Q: What does LDA give for monoclinic NbPtS₄ [P2/m, monoclinic]?
A: The density of electronic states g(E) within roughly 0.2 eV on either side of the Fermi level is 0.603 states/eV per atom.

Task: estimate the MACE-MPA-0 (machine-learned potential) result for a nanosheet of Sn₂GeZnO₄.
Answer: lowest ω_opt(Γ) (< 0 if imaginary) -122.3 1/cm

Q: What does CHGNet 0.3.0 (machine-learned potential) give for MnCoS2 [R-3m] (-1% uniaxial strain along [0001])?
A: The cell volume per atom is 14.1 A^3/atom.

Task: estimate the MACE-MPA-0 (machine-learned potential) result for CoFeCr4S8 [F-43m] (remark: not the ground state).
Answer: ΔH_f -0.55 eV per atom

Q: What does r²SCAN give for orthorhombic Al₄PSb₂As [Pmm2, orthorhombic] (at 8 GPa) (remark: without LO-TO splitting)?
A: The top zone-centre optical mode is 447 1/cm.

Q: What does PBE give for cubic barium chloride (remark: without LO-TO splitting)?
A: The top zone-centre optical mode is 153 1/cm.

Q: What does PET-OMat-S (machine-learned potential) give for cubic neodymium manganite [Pm3̄m, cubic] (remark: not the ground state)?
A: The highest Gamma-point phonon wavenumber of the calculated cell is 667.8 1/cm.

Task: estimate the LDA result for monoclinic ScCu₂InO₄ [C2/m, monoclinic] ((001) in-plane biaxial strain of -3%).
Answer: cell volume per atom 12.4 A^3/atom

Task: estimate the PBEsol result for trigonal Ga₃Al₃As₅Sb [P3m1, trigonal] ((0001) in-plane biaxial strain of +1%).
Answer: lowest ω_opt(Γ) (< 0 if imaginary) 36.80 1/cm

Q: What does PBEsol give for rhombohedral Sc₃Al₂GaN₆ [R3, rhombohedral]?
A: The calculated energy gap is 2.82 eV.

Task: estimate the PBEsol result for hexagonal Ni₄SiGe [P6̄m2, hexagonal].
Answer: density of electronic states g(E) within roughly 0.2 eV on either side of the Fermi level 0.577 states/eV per atom

Q: What does PBEsol give for TiSiO4 [F-43m]?
A: The cell volume per atom is 20.6 A^3/atom.